Computed values

formula & space group & theory & E$_{f}$ [eV atom⁻¹] \\
\hline
Zn$_{3}$CuO$_{3}$ & P3m1 & DFT-r2SCAN & -1.2 \\
CoAl2S4 & P21/m & r²SCAN+rVV10 & -1.0 \\
ZrPt$_{2}$Se$_{4}$ & P-3m1 & r²SCAN+rVV10 & -0.9 \\
Pd$_{2}$C & P-31m & DFT-r2SCAN & 0.1 \\
CdTi$_{3}$C$_{2}$ & R-3m & DFT-r2SCAN & -0.8 \\
Hf$_{4}$La$_{3}$N$_{4}$ & P-3m1 & DFT-r2SCAN & -1.3 \\
FeGeF$_{7}$ & P2$_{1}$/m & r²SCAN+U+rVV10 & -2.6 \\
CoFe$_{4}$Li$_{5}$As$_{5}$ & P4/n & DFT-r2SCAN & -0.5 \\
Cs$_{4}$CNI$_{3}$ & Cm & DFT-r2SCAN & -1.3 \\
B17C5 & P1 & DFT-r2SCAN & -0.1 \\
Fe$_{3}$(PO$_{4}$)(OH)$_{6}$·3H$_{2}$O & C2 & r²SCAN+U+rVV10 & -1.4 \\
WIn$_{4}$O$_{5}$ & P2$_{1}$/c & DFT-r2SCAN & -1.5 \\